compound  symmetry  method  result
Ga2SbP  P-4m2  r2SCAN+rVV10  shear elastic modulus 43 GPa; E 108 GPa
2H-AlAuO₂  P6₃/mmc  r²SCAN  V/N 11.1 Å3/atom